DFT results

The reaction GeH3C4H9(g) → GeH2C4H9* + H* (dissociative adsorption; GeH2C4H9 goes to the Ge adatom and H to the Ge rest atom) at an adatom and the nearest rest atom (bare Ge and bare Ge) on clean Ge(111)-(2×2) with adatoms (1.66 nm² cell) was studied in r²SCAN+rVV10, where its Ge-Ge distance at the transition state (a bond that the reaction forms) equals 2.84 Å, its H-Ge distance at the transition state (a bond that the reaction forms) equals 1.82 Å, its Ge-H distance at the transition state (a bond that the reaction breaks) equals 1.81 Å and its lower bound on the transition state's imaginary frequency equals 642 cm-1. the gas-phase insertion Si(CH3)4 + SiF2 → CH3Si(CH3)2SiF2CH3 was studied in ωB97M-V//ωB97X-D3(BJ), where its Eckart tunneling factor at the highest transition state (100 °C) equals 1.1, its Eckart tunneling factor at the highest transition state (200 °C) equals 1.1, its Eckart tunneling factor at the highest transition state (300 °C) equals 1 and its Eckart tunneling factor at the highest transition state (400 °C) equals 1. A freestanding 0.63-nm-diameter nanowire oriented along the [0001] direction of Pd2Al3 in P-3m1 (10 atoms per repeat, as Al6Pd4, 300 K, current along the wire) was studied in RPBE on rescaled r²SCAN geometries (remark: not checked against measurements), where its ballistic conductance (Fermi level shifted by -0.2 eV) equals 3.22 G₀, its ballistic conductance (Fermi level shifted by -0.1 eV) equals 0.500 G₀, its ballistic conductance (Fermi level shifted by +0.1 eV) equals 0.131 G₀ and its ballistic conductance (Fermi level shifted by +0.2 eV) equals 0.883 G₀. Within RPBE, S_1 on W(100) (remark: not checked against measurements) is found to have an adsorption energy from the free atom (negative if bound) of -5.970 eV. Within harmonic transition-state theory on optB88-vdW//rev-vdW-DF2, the decomposition of adsorbed Ru(acac)3 to adsorbed Ru(acac)2 and adsorbed acetylacetonate on the ruthenium (0001) surface precovered with 5.0 oxygen atoms per square nanometer (1.59 nm² cell, acac: acetylacetonate) (remark: the same calculation in rev-vdW-DF2 missed its lab check on clean surfaces' barriers; the barrier may be far too high, as the path may not begin at the reactant's lowest pose; DFT didn't follow the whole path; may be too fast, as any rise to the separated fragments isn't counted) is found to have a log10 of the forward rate constant in s⁻¹ (200 °C) of 1.6, a log10 of the forward rate constant in s⁻¹ (300 °C) of 3.5 and a log10 of the forward rate constant in s⁻¹ (400 °C) of 4.8. Within r2SCAN, a Zn atom (bonded to 4 O; 3.39 Å from the defect) at interstitial H (charge -1; as H on metal; nearest metals Zn at 1.7 Å, In at 1.9 Å, Zn at 2.9 Å, Zn at 3.4 Å and Ga at 3.5 Å) in amorphous multicomponent oxide with In, Ga and Zn cations in a mole ratio of 2:1:3 (remark: not checked against measurements; a learned potential made the glass; usually not the lowest form at this charge; includes a lasting rearrangement of the glass; without the cell's charged background, about 0.2 eV higher per unit of positive charge; with the core hole its sign may differ) is found to have an initial-state Zn 1s binding-energy shift (relative to its element's mean in the defect-free film) of 0.22 eV and an initial-state Zn 1s binding-energy shift (relative to the same atom without the defect) of 0.01 eV. A H–Zr defect pair (H_{i}–Zr_{Hf}) in monoclinic HfO2 in P21/c (charge 0, spin 1/2, about C1 symmetry, nucleus: Hf with 7 O at 2.04 to 2.26 Å, 5.67 Å from the atom with the most spin) was studied in HSE06 (remark: this charge is never the stable one), where its net spin on the atom (in its Voronoi cell) equals 0.003 electrons and its net d spin on the atom (in its PAW sphere) equals 0.003 electrons. The reaction Si-C + H2S → Si-SH + H-C of one molecule with one Si-C bond in hydrogenated amorphous silicon carbide (SiC:H) with 42% H (modelled as Si40C44H60) (at one 1.9 Å bond picked as typical, with the attacked Si bonded to 4 C, and the leaving C to 2 H and 2 Si at angles of 106°, 108° and 109° to the bond) was studied in rev-vdW-DF2 on r²SCAN+rVV10 geometries (remark: the same calculation in r2SCAN+rVV10 missed its lab check on reaction energies; the glass is a bond-switching model), where its reaction energy (from the free gas and the empty glass, negative if favourable) equals 2.24 eV. The etch step (*N)2(*NH)SiCl + Cl2(g) → (*N)(*NH)SiCl2 + *NCl (Cl2 breaking the Si-N back bond (to *N)) on β-Si3N4(0001) with NH2 and NH coverages of 6.0 and 6.0 nm⁻² (1.50 nm² cell) was studied in r²SCAN+rVV10 (remark: this method missed its lab check on barriers; a lower path may exist), where its activation barrier (from the adsorbed state) equals 3.76 eV, its transition-state energy (relative to the separated reactants) equals 3.01 eV, its reverse barrier (from an intermediate) equals 0.65 eV and its overall barrier (largest rise from any state to a later one) equals 3.76 eV. A Ca–Be defect pair (Ca_{Ga}–Be_{Ga}) in α-GaN (charge -1, spin 1/2, about C1 symmetry, nucleus: Ga with 4 N at 1.92 to 1.96 Å, 1.96 Å from the atom with the most spin) was studied in r²SCAN on HSE06 geometries (remark: the isotropic part lacks core polarization; in a test radical the isotropic part was over 25% off the all-electron value), where its isotropic ⁶⁹Ga hyperfine coupling a equals -94.5 MHz and its axial ⁶⁹Ga hyperfine coupling b (A∥ = a + 2b) equals -1.82 MHz. Within rev-vdW-DF2 with HSE06 band edges, a Pd substitutional on Ge (Pd_{Ge}) in α-quartz GeO2 (with the pure elements as reservoirs) (remark: not checked against measurements) is found to have a formation energy with Fermi level in mid gap of 6.73 eV and a most stable charge with Fermi level in mid gap of 0.00 e. RuSi in Pm-3m (in shear on (110) along [1-11], other stresses relaxed) was studied in r2SCAN (remark: past the first instability in r2SCAN), where its shortest Ru-Si distance (among the unstrained crystal's neighbours, at the highest stress) equals 2.43 Å, its longest Ru-Si distance (among the unstrained crystal's neighbours, at the highest stress) equals 2.81 Å, its shortest Ru-Ru distance (among the unstrained crystal's neighbours, at the highest stress) equals 2.81 Å, its longest Ru-Ru distance (among the unstrained crystal's neighbours, at the highest stress) equals 3.16 Å, its shortest Si-Si distance (among the unstrained crystal's neighbours, at the highest stress) equals 2.81 Å and its longest Si-Si distance (among the unstrained crystal's neighbours, at the highest stress) equals 3.16 Å.